Calculated properties

wurtzite AlN (space group P63mc), neutral N vacancy, under -0.5% of biaxial strain in the (0001) plane, 36-atom cell, N-rich; MACE-MPA-0+D3(BJ) (machine-learned potential); E_form: 5.63 eV
TaMoN₂ (space group P6̄m2, hexagonal), Mo(Ta)×, 36-atom cell, μ_i = μ_i(pure element); PET-OMAD-S (machine-learned potential); E_form: 1.42 eV
MgSiP₂O₈ (space group Amm2, orthorhombic), Oᵢ×, 24-atom cell, μ_i = μ_i(pure element); SCAN (remark: doubtful: it includes the strain energy of another functional's geometry); E_form: 2.88 eV
InGa₄AlN₆ (space group P3m1, trigonal), V(N)× (site 2 of 6), 36-atom cell, μ_i = μ_i(pure element); PBEsol+D3 (remark: doubtful: it includes the strain energy of another functional's geometry); E_form: 4.26 eV
HfTaCN (space group R3m, rhombohedral), Hf(Ta)×, 28-atom cell, μ_i = μ_i(pure element); DFT (PBE) (remark: doubtful: it includes the strain energy of another functional's geometry); E_form: -0.99 eV
MgMn₃Te₄ (space group P4̄m2, tetragonal), V(Mg)×, 32-atom cell, μ_i = μ_i(pure element); PET-OMat-S (machine-learned potential); E_form: 2.39 eV
cotunnite-type calcium hydride (space group Pnma, orthorhombic), Fᵢ×, supercell of 24 atoms, under calcium-rich conditions; SevenNet-0+D3(BJ) (machine-learned potential); E_form: -3.80 eV
Si₂GeN₄ (space group P2₁/m, monoclinic), Ge(Si)× (site 1 of 2), 28-atom cell, μ_i = μ_i(pure element); DFT (PBE); E_form: 2.57 eV
GaNb4Se8 (space group F-43m), neutral Ga interstitial, 26-atom cell, from the pure elements; DFT (PBEsol); E_form: 1.46 eV
NiAs-type SnCu (space group P6₃/mmc, hexagonal), V(Sn)×, supercell of 32 atoms, under copper-rich conditions; MACE-MPA-0 (machine-learned potential); E_form: 1.37 eV
Mo₄S₆TeSe (space group Cm, monoclinic), S(Mo)× (site 4 of 4), 24-atom cell, μ_i = μ_i(pure element); r²SCAN+rVV10 (remark: doubtful: it includes the strain energy of another functional's geometry); E_form: 5.35 eV
ScAlB₂N₄ (space group Pm, monoclinic), V(Al)×, 32-atom cell, μ_i = μ_i(pure element); DFT (PBEsol); E_form: 6.26 eV
Ta₃NbO₁₀ (space group Amm2, orthorhombic), V(Ta)× (site 1 of 3), 28-atom cell, μ_i = μ_i(pure element); PW91 (remark: doubtful: it includes the strain energy of another functional's geometry); E_form: 18.83 eV
Li₄Zn₄As₃P (space group P4̄3m, cubic), Li(Zn)×, 24-atom cell, μ_i = μ_i(pure element); DFT-LDA (remark: doubtful: it includes the strain energy of another functional's geometry); E_form: -0.24 eV
SiGe₅N₈ (space group Pm, monoclinic), Si(Ge)× (site 5 of 5), 28-atom cell, μ_i = μ_i(pure element); DFT (PBE); E_form: -2.19 eV
Na₂MnCoAs₂ (space group P4̄m2, tetragonal), Naᵢ×, 24-atom cell, μ_i = μ_i(pure element); DFT (PBE) (remark: doubtful); E_form: 1.58 eV
GaAlPN (space group Pmm2, orthorhombic), Ga(P)×, 32-atom cell, μ_i = μ_i(pure element); PET-MAD-S 1.6 (machine-learned potential); E_form: 1.93 eV
Y₂ScAlN₄ (space group R3m, rhombohedral), V(N)× (site 1 of 8), 48-atom cell, μ_i = μ_i(pure element); r²SCAN+D3(BJ)-ATM (remark: doubtful: it includes the strain energy of another functional's geometry); E_form: 4.08 eV
BeCo2Si (space group Fm-3m), neutral Co-on-Be antisite, 32-atom cell, from the pure elements; PET-OMat-S (machine-learned potential); E_form: 1.79 eV
NbAl₁₂ (space group Im3̄, cubic), Alᵢ×, supercell of 26 atoms, under aluminum-rich conditions; DFT (PBE) (remark: doubtful: it includes the strain energy of another functional's geometry); E_form: 1.67 eV
HfZrSe₄ (space group I4̄m2, tetragonal), V(Hf)×, 30-atom cell, μ_i = μ_i(pure element); WC (remark: doubtful: it includes the strain energy of another functional's geometry); E_form: 6.07 eV
TaWMoP3 (space group P3m1), neutral H interstitial, 24-atom cell, from the pure elements; WC (remark: doubtful: it includes the strain energy of another functional's geometry); E_form: 0.13 eV
PbSi₂Ge₃ (space group P3m1, trigonal), Geᵢ×, 24-atom cell, μ_i = μ_i(pure element); DFT (PBE); E_form: 0.88 eV
SnSi₅C₆ (space group P3m1, trigonal), V(C)× (site 1 of 6), 48-atom cell, μ_i = μ_i(pure element); MACE-MPA-0 (machine-learned potential); E_form: 3.33 eV